Task: estimate the PBEsol result for W₃GeSi₅ (Fmm2).
Answer: enthalpy of formation -0.36 eV per atom